Calculated properties

formula; space group; system; theory; remark; result
ScPd₂Ga₄; R-3m; uniaxial strain ∥ [11-20]: -1%; DFT-r2SCAN; -; "cell length c 21.48 Å; mass density 7.664 g cm⁻³; mean nearest-neighbour (NN) spacing 2.584 Å; shortest Ga–neighbor distance in the first coordination shell 2.549 Å; longest Ga–X distance (X = first-shell neighbor) 3.008 Å; mean lateral strain ε_lat 0.375 %"
Mg₂Lu₂O₅; P6₃/mmc; -; WC; doubtful: it includes the strain energy of another functional's geometry; formation energy per atom -3.1 eV per atom